DFT results

formula, case, functional, remark, result
formation of [Co(C3H3N2)(H2O)5]²⁺ from [Co(H2O)6]³⁺ and C3H3N2⁻ in aqueous solution with release of H2O, "ligand, in any protonation state: imidazole", PBE0-D3(BJ)/SMD//B3LYP-D4 with no outer waters, "the same calculation in ωB97M-V/SMD missed its lab check; the method's mean absolute error on like measurements is 8.8 log units; a ligand is largely a radical, so the oxidation state is only formal", base-10 logarithm of the binding constant K at 25 °C 40.6
the aqueous equilibrium [SnCl(H2O)3]⁺ + Cl⁻ ⇌ [SnCl2(H2O)2] + H2O, -, r2SCAN-D4/SMD//B3LYP-D4 with no outer waters, the same calculation in ωB97M-V/SMD missed its lab check; the method's mean absolute error on like measurements is 8.8 log units, base-10 logarithm of the binding constant K at 25 °C 10.5
the aqueous equilibrium [Fe(CN)4(H2O)2]²⁻ + CN⁻ ⇌ [Fe(CN)5(H2O)]³⁻ + H2O, "ligand, in any protonation state: cyanide", ωB97M-V/SMD//B3LYP-D4 with 12 explicit outer waters, this method missed its lab check; the method's mean absolute error on like measurements is 1.8 log units; a species may have a lower form, base-10 logarithm of the binding constant K at 25 °C 8.4; ΔG° of reaction at 25 °C -47.9 kJ mol⁻¹
aqueous-phase reaction of [Ni(CH2N5)(H2O)5]⁺ with CH2N5⁻ giving [Ni(CH2N5)2(H2O)4] + H2O, "ligand, in any protonation state: 5-aminotetrazolate", r2SCAN-D4/SMD//B3LYP-D4 with 12 explicit outer waters, the same calculation in ωB97M-V/SMD missed its lab check; the method's mean absolute error on like measurements is 1.9 log units, base-10 logarithm of the binding constant K at 25 °C 3.4
reaction [PdCl3(H2O)]⁻ + Cl⁻ ⇌ [PdCl4]²⁻ + H2O in aqueous solution, -, PBE0-D3(BJ)/SMD//B3LYP-D4 with no outer waters, the same calculation in ωB97M-V/SMD missed its lab check; the method's mean absolute error on like measurements is 8.8 log units, base-10 logarithm of the binding constant K at 25 °C 5.4
the aqueous equilibrium [Co(HO2)(H2O)5]⁺ + HO2⁻ ⇌ [Co(HO2)2(H2O)3] + 2 H2O, "ligand, in any protonation state: peroxide", r2SCAN-D4/SMD//B3LYP-D4 with no outer waters, the same calculation in ωB97M-V/SMD missed its lab check; the method's mean absolute error on like measurements is 8.8 log units, base-10 logarithm of the binding constant K at 25 °C 13.6
reaction [VF5(H2O)]²⁻ + F⁻ ⇌ [VF6]³⁻ + H2O in aqueous solution, -, PBE0-D3(BJ)/SMD//B3LYP-D4 with 12 explicit outer waters, the same calculation in ωB97M-V/SMD missed its lab check; the method's mean absolute error on like measurements is 2.2 log units, base-10 logarithm of the binding constant K at 25 °C -4.6
the aqueous equilibrium [Al(SO4)(H2O)5]⁺ + SO4²⁻ ⇌ [Al(SO4)2(H2O)4]⁻ + H2O, "ligand, in any protonation state: sulfate", PBE0-D3(BJ)/SMD//B3LYP-D4 with no outer waters, the same calculation in ωB97M-V/SMD missed its lab check; the method's mean absolute error on like measurements is 8.8 log units, base-10 logarithm of the binding constant K at 25 °C 14.3
C2H4NO2⁻ binding to [Co(H2O)6]³⁺ in water to give [Co(C2H4NO2)(H2O)4]²⁺ with release of 2 H2O, "ligand, in any protonation state: glycinate", r2SCAN-D4/SMD//B3LYP-D4 with 12 explicit outer waters, the same calculation in ωB97M-V/SMD missed its lab check; the method's mean absolute error on like measurements is 1.9 log units, base-10 logarithm of the binding constant K at 25 °C 19.2
the aqueous equilibrium [In(H2O)6]³⁺ + C4H4O6²⁻ ⇌ [In(C4H4O6)(H2O)4]⁺ + 2 H2O, "ligand, in any protonation state: L-tartrate", ωB97M-V/SMD//B3LYP-D4 with no outer waters, this method missed its lab check; the method's mean absolute error on like measurements is 8.1 log units, base-10 logarithm of the binding constant K at 25 °C 14.6; ΔG° of reaction at 25 °C -83.4 kJ mol⁻¹
ligand exchange in water (C2H8N2 + [Ru(C2H8N2)(H2O)4]³⁺ ⇌ [Ru(C2H8N2)2(H2O)2]³⁺ + 2 H2O), "ligand, in any protonation state: ethylenediamine", r2SCAN-D4/SMD//B3LYP-D4 with no outer waters, the same calculation in ωB97M-V/SMD missed its lab check; the method's mean absolute error on like measurements is 8.8 log units, base-10 logarithm of the binding constant K at 25 °C 23.6
the aqueous equilibrium [In(H2O)6]³⁺ + N2H4 ⇌ [In(N2H5)(OH)(H2O)4]³⁺ + H2O, "ligand, in any protonation state: hydrazine", r2SCAN-D4/SMD//B3LYP-D4 with no outer waters, the same calculation in ωB97M-V/SMD missed its lab check; the method's mean absolute error on like measurements is 8.8 log units, base-10 logarithm of the binding constant K at 25 °C 6.7
the aqueous equilibrium [Au(H2O)2]⁺ + CH2N5⁻ ⇌ [Au(CH2N5)(H2O)] + H2O, "ligand, in any protonation state: 5-aminotetrazolate", r2SCAN-D4/SMD//B3LYP-D4 with no outer waters, the same calculation in ωB97M-V/SMD missed its lab check; the method's mean absolute error on like measurements is 8.8 log units, base-10 logarithm of the binding constant K at 25 °C 18.4
ligand-exchange equilibrium [Ni(H2O)6]²⁺ + C4H13N3 ⇌ [Ni(C4H13N3)(H2O)3]²⁺ + 3 H2O in water, "ligand, in any protonation state: diethylenetriamine", ωB97M-V/C-PCM//B3LYP-D4 with no outer waters, the same calculation in ωB97M-V/SMD missed its lab check, base-10 logarithm of the binding constant K at 25 °C 24.1
the aqueous equilibrium [Co(H2O)6]²⁺ + C2O4²⁻ ⇌ [Co(C2O4)(H2O)4] + 2 H2O, "ligand, in any protonation state: oxalate", r2SCAN-D4/SMD//B3LYP-D4 with no outer waters, the same calculation in ωB97M-V/SMD missed its lab check; the method's mean absolute error on like measurements is 8.8 log units, base-10 logarithm of the binding constant K at 25 °C 14.9
reaction [Co(H2O)6]²⁺ + NH3 ⇌ [Co(NH3)(H2O)5]²⁺ + H2O in aqueous solution, -, PBE0-D3(BJ)/SMD//B3LYP-D4 with 12 explicit outer waters, the same calculation in ωB97M-V/SMD missed its lab check; the method's mean absolute error on like measurements is 2.2 log units, base-10 logarithm of the binding constant K at 25 °C 5.6
ligand exchange in water (C2H7NO + [Ga(H2O)6]³⁺ ⇌ [Ga(C2H7NO)(H2O)4]³⁺ + 2 H2O), "ligand, in any protonation state: ethanolamine", ωB97M-V/C-PCM//B3LYP-D4 with no outer waters, the same calculation in ωB97M-V/SMD missed its lab check, base-10 logarithm of the binding constant K at 25 °C 12.7
the aqueous equilibrium [Bi(NH3)3(H2O)3]³⁺ + NH3 + H2O ⇌ [Bi(NH3)4(H2O)4]³⁺, -, LC-ωPBE-D3(BJ)/SMD//B3LYP-D4 with no outer waters, the same calculation in ωB97M-V/SMD missed its lab check; the method's mean absolute error on like measurements is 8.8 log units, base-10 logarithm of the binding constant K at 25 °C 1.8
[In(NH3)3(H2O)3]^3+ + NH3 <=> [In(NH3)4(H2O)2]^3+ + H2O (aqueous), -, ωB97M-V/SMD//B3LYP-D4 with 12 explicit outer waters plus a DLPNO-CCSD(T) correction found without them, the same calculation in ωB97M-V/SMD missed its lab check; the method's mean absolute error on like measurements is 2.3 log units, base-10 logarithm of the binding constant K at 25 °C 5.6
formation of [In(NO3)(H2O)5]²⁺ from [In(H2O)6]³⁺ and NO3⁻ in aqueous solution with release of H2O, "ligand, in any protonation state: nitrate", ωB97M-V/C-PCM//B3LYP-D4 with no outer waters, the same calculation in ωB97M-V/SMD missed its lab check, base-10 logarithm of the binding constant K at 25 °C 7.3
aqueous-phase reaction of [Au(H2O)2]⁺ with C3H3N2⁻ giving [Au(C3H4N2)(OH)] + H2O, "ligand, in any protonation state: imidazole", r2SCAN-D4/SMD//B3LYP-D4 with 12 explicit outer waters, the same calculation in ωB97M-V/SMD missed its lab check; the method's mean absolute error on like measurements is 1.9 log units, base-10 logarithm of the binding constant K at 25 °C 20.2
the aqueous equilibrium [Cu(CH2N5)(H2O)] + CH2N5⁻ ⇌ [Cu(CH2N5)2]⁻ + H2O, "ligand, in any protonation state: 5-aminotetrazolate", ωB97M-V/C-PCM//B3LYP-D4 with no outer waters, the same calculation in ωB97M-V/SMD missed its lab check, base-10 logarithm of the binding constant K at 25 °C 8.8
formation of [Ga(CN)(H2O)5]²⁺ from [Ga(H2O)6]³⁺ and CN⁻ in aqueous solution with release of H2O, "ligand, in any protonation state: cyanide", ωB97M-V/C-PCM//B3LYP-D4 with no outer waters, the same calculation in ωB97M-V/SMD missed its lab check, base-10 logarithm of the binding constant K at 25 °C 16.5
reaction [Pt(NH3)2(H2O)2]²⁺ + NH3 ⇌ [Pt(NH3)3(H2O)]²⁺ + H2O in aqueous solution, -, r2SCAN-D4/SMD//B3LYP-D4 with 12 explicit outer waters, the same calculation in ωB97M-V/SMD missed its lab check; the method's mean absolute error on like measurements is 1.9 log units, base-10 logarithm of the binding constant K at 25 °C 9.6
the aqueous equilibrium [Au(H2O)2]⁺ + C2H3O2⁻ ⇌ [Au(C2H3O2)(H2O)] + H2O, "ligand, in any protonation state: acetate", LC-ωPBE-D3(BJ)/SMD//B3LYP-D4 with no outer waters, the same calculation in ωB97M-V/SMD missed its lab check; the method's mean absolute error on like measurements is 8.8 log units, base-10 logarithm of the binding constant K at 25 °C 9.6
[Al(H2O)6]^3+ + C6H15NO3 <=> [Al(C6H16NO3)(OH)(H2O)4]^3+ + H2O (aqueous), "ligand, in any protonation state: triethanolamine", LC-ωPBE-D3(BJ)/SMD//B3LYP-D4 with no outer waters, the same calculation in ωB97M-V/SMD missed its lab check; the method's mean absolute error on like measurements is 8.8 log units, base-10 logarithm of the binding constant K at 25 °C 13.1
reaction [Ru(NH3)(H2O)5]²⁺ + NH3 ⇌ [Ru(NH3)2(H2O)4]²⁺ + H2O in aqueous solution, -, r2SCAN-D4/SMD//B3LYP-D4 with 12 explicit outer waters, the same calculation in ωB97M-V/SMD missed its lab check; the method's mean absolute error on like measurements is 1.9 log units, base-10 logarithm of the binding constant K at 25 °C 8.4
aqueous equilibrium [Zr(H2O)8]⁴⁺ + F⁻ ⇌ [ZrF(H2O)7]³⁺ + H2O, -, PBE0-D3(BJ)/SMD//B3LYP-D4 with 12 explicit outer waters, the same calculation in ωB97M-V/SMD missed its lab check; the method's mean absolute error on like measurements is 2.2 log units, base-10 logarithm of the binding constant K at 25 °C 10.0
ligand exchange in water (C2H7NO + [Ru(C2H7NO)(H2O)4]³⁺ ⇌ [Ru(C2H7NO)2(H2O)2]³⁺ + 2 H2O), "ligand, in any protonation state: ethanolamine", r2SCAN-D4/SMD//B3LYP-D4 with 12 explicit outer waters, the same calculation in ωB97M-V/SMD missed its lab check; the method's mean absolute error on like measurements is 1.9 log units; a structure keeps a stray imaginary mode, base-10 logarithm of the binding constant K at 25 °C 7.8
formation of [Mo(H2PO4)(H2O)5]²⁺ from [Mo(H2O)6]³⁺ and H2PO4⁻ in aqueous solution with release of H2O, "ligand, in any protonation state: phosphate", PBE0-D3(BJ)/SMD//B3LYP-D4 with no outer waters, the same calculation in ωB97M-V/SMD missed its lab check; the method's mean absolute error on like measurements is 8.8 log units, base-10 logarithm of the binding constant K at 25 °C 11.1
reaction of [ZnF(H2O)5]⁺ with F⁻ in water to give dissolved [ZnF2(H2O)4] and H2O, -, ωB97M-V/C-PCM//B3LYP-D4 with no outer waters, the same calculation in ωB97M-V/SMD missed its lab check, base-10 logarithm of the binding constant K at 25 °C 12.7
C2H3O3⁻ binding to [Ga(H2O)6]³⁺ in water to give [Ga(C2H3O3)(H2O)4]²⁺ with release of 2 H2O, "ligand, in any protonation state: glycolate", PBE0-D3(BJ)/SMD//B3LYP-D4 with no outer waters, the same calculation in ωB97M-V/SMD missed its lab check; the method's mean absolute error on like measurements is 8.8 log units, base-10 logarithm of the binding constant K at 25 °C 11.9